DFT results

With rev-vdW-DF2//r2SCAN+rVV10, we obtain for the removal of one surface atom as Ge(g) on Ge(100)-(2×1) with each dimer capped by two H, one per atom, plus 18.8 adsorbed O per nm² (simulation cell with a 1.28 nm² cross-section parallel to the surface) (remark: not checked against measurements; a rebuilt layer, which a real surface needn't reach; an upper bound) a minimum removal energy over the sites sampled, any ligands coming from the surface of 5.26 eV.
Calculations on the gas-phase silylation Mo(N(CH3)2)4 + SiH2Cl2 → Mo(N(CH3)2)3(SiHCl2) + HN(CH3)2 with PBE0-D3(BJ)//ωB97X-D3(BJ) (remark: not checked against measurements; part of the path wasn't followed, so the barrier may be higher) yield a singlet TS enthalpy at 298 K with respect to the isolated reactants (step 2 of 2) of 82.1 kJ mol⁻¹.
Calculations on AlAs [F-43m, #216] (uniaxial deformation normal to the (110) planes, Poisson effect suppressed) with DFT (PBEsol) (remark: not checked against measurements) yield an ideal strength with lateral strains fixed at zero (first peak in true stress) of 16.0 GPa and an ε<sub>eng</sub> at peak tensile stress of 27 %.
Calculations on an Au adatom on Mo(211) with r2SCAN+rVV10 (remark: this method missed its lab check on metal adatoms; the slab's magnetism may be an artefact) yield an adsorption energy referenced to the isolated gas-phase atom (negative if bound) of -4.504 eV.
With DFT (r2SCAN), we obtain for a free-standing 1.76 nm thick (100) film of TaN [Fm-3m] (8 atomic layers) (remark: not checked against measurements) an energy per atom relative to the bulk crystal at 0 K of 0.014 eV per atom and an excess energy normalized by the nominal surface area at 0 K of 0.19 J m⁻².
Calculations on the reaction C2* → 2 C* on Al/Cu-terminated θ-CuAl2(101) with harmonic transition-state theory on RPBE//rev-vdW-DF2 (remark: the surface itself rearranges) yield a log10 of the forward rate coefficient in s⁻¹ at 200 °C of -3.9, a log10 of the forward rate coefficient in s⁻¹ at 300 °C of -1.0, a log10 of the forward rate coefficient in s⁻¹ at 400 °C of 1.1 and a base-10 logarithm of the per-site reverse rate constant in s⁻¹ at 300 °C and unit coverages of 0.1.
Calculations on a Ca-on-Ba substitution (Ca<sub>Ba</sub>) in tetragonal perovskite TiBaO<sub>3</sub> with DD-RSH-CAM (remark: the perfect host is probably unstable at 0 K; the carriers may be the host's own; a charge may not be stable) yield a (2+/0) level relative to the valence band maximum of 1.19 eV and a (2+/0) level's depth below the conduction band minimum of 3.12 eV.
With ωB97X-D3(BJ), we obtain for the transition state of the gas-phase ligand exchange InH2F + SiH4 → InH3 + SiH3F (singlet path) an imaginary frequency ν‡ (absolute value) of 287 cm^-1, an indium–silicon interatomic distance for the additional bond joining the reactants of 3.00 angstrom, a Mayer bond order of the additional In–Si bond between the two reactants of 0.18 and a sum of Hirshfeld charges on the atoms of the first reactant of 0.07 e.
With HSE06 (partly with r2SCAN force constants) + T-matrix and Boltzmann transport, we obtain for a Fe interstitial defect (Fe<sub>i</sub>) in wurtzite GaN (charge state +1, 3 unpaired electrons, free-carrier scattering neglected, defect concentration 1 × 10²⁰ cm⁻³, T = 300 K, RTA) (remark: the same calculation in r2SCAN missed its lab check on dopants that give free carriers; the defect's scattering is probably a little low; leaves out scattering by the defect's spin or reorientation) a frequency below which phonons carry 50% of the heat of 2.0 THz and a phonon mean free path at 50% cumulative thermal conductivity of 950 nm.
Calculations on the band of the O-H stretch of OH bonded to two Al (the lower in wavenumber of 2 such; one mode per cell) at the reacting site before the step O-H* + SiPh(OMe)3 → O-SiPh(OMe)2* + MeOH on OH-terminated α-Al<sub>2</sub>O<sub>3</sub>(0001) with 15.3 bridging OH nm⁻² (cell covering 1.4 square nanometres) with rev-vdW-DF2 (remark: not checked against measurements) yield an IR intensity per cell from the dynamic dipole normal to the surface of 6.2 km/mol.
With r2SCAN on HSE06 geometries, we obtain for an Au-on-Ga substitution (Au<sub>Ga</sub>) in ZB GaAs (charge 0, spin 1, about C3v symmetry, nucleus: As with 3 Ga at 2.43 to 2.46 Å and 1 Au at 2.53 Å, 2.53 Å from the atom with the most spin, mean of 3 alike) (remark: the ground state is unsure; sensitive to the k-mesh) a N↑ − N↓ in the atom's Voronoi cell of 0.242 electrons.
Calculations on an O atom (bonded to 1 In and 2 Ga; 3.83 Å from the defect) (the lower in coupling of 2 such) at interstitial H (charge +1; as a hydroxyl; nearest metals Ga at 2.5 Å, In at 2.6 Å, In at 2.6 Å, In at 2.8 Å and Zn at 3.2 Å) in amorphous In-Ga-Zn oxide (In:Ga:Zn = 2:3:1) with DFT (r2SCAN) (remark: such values missed their lab check; a learned potential made the glass; includes a lasting rearrangement of the glass) yield a C_Q (e²qQ/h) of ¹⁷O of 4.57 MHz and an EFG tensor asymmetry of 0.49.
With HISS, we obtain for an O vacancy near the interface of HfO<sub>2</sub>/SiO<sub>2</sub> on Si(001) (2.8 Å inside the amorphous HfO<sub>2</sub> layer from interface 3 (second SiO<sub>2</sub>/HfO<sub>2</sub> boundary), 4 Hf neighbours bonded) (remark: one site in one model; a metastable level in HSE06; the defect moves or rebonds away from this site; a nearby site is lower; a lower state of another sort isn't counted; a lower structure may be missing; the same calculation in HSE06 missed its lab check) an E<sub>t</sub> − E<sub>v</sub> (+2/+1), Si of 1.33 eV.
Calculations on a Zn atom (bonded to 4 O; 4.00 Å from the defect) at an O vacancy with one H 2.1 Å away (charge -1; as H on metal; the missing O was bonded to 1 Ga and 2 Zn; the metals nearest to the vacant site are Ga at 1.5 Å, Zn at 1.6 Å, Zn at 1.9 Å, Ga at 3.3 Å and Zn at 3.4 Å) in amorphous In-Ga-Zn-O (In:Ga:Zn = 1:1:4) with HSE06 on r2SCAN geometries (remark: such values missed their lab check; a learned potential made the glass; it may ionize in a larger cell; metals trap two of the electrons, and in HSE06 such forms are almost never as stable as charge +1) yield a C_Q(⁶⁷Zn) of 13.9 MHz.
With rev-vdW-DF2, we obtain for substitutional Sc at the Ru site 2.1 Å below the Al/Ru-terminated RuAl(110) surface a height of Sc relative to the top atomic plane of the clean surface of -1.85 angstrom, a Sc displacement from the ideal lattice site of 0.26 angstrom, a distance from the scandium atom to its nearest ruthenium neighbor of 2.63 angstrom, a distance from the scandium atom to its nearest aluminum neighbor of 2.73 angstrom, a Bader charge on Sc of 1.25 e and a greatest distance moved by a host atom of 0.44 angstrom.
Calculations on the band of the bend of CH bonded to two C and Ir (mixed with the skeletal bend at CH bonded to two C and Ir; the 2nd highest in wavenumber of 5 such; one mode per cell) at the reacting site after the step O-H* + Ir(MeCp)(chd) → O-Ir(chd)* + MeCpH (chd = 1,3-cyclohexadiene) on low-cristobalite SiO<sub>2</sub>(101) (single-silanol coverage: 4.9 nm⁻²) (cell covering 1.6 square nanometres) with rev-vdW-DF2 (remark: not checked against measurements; the product may have lower forms) yield an IR intensity per cell from the dynamic dipole normal to the surface of 4.0 km/mol.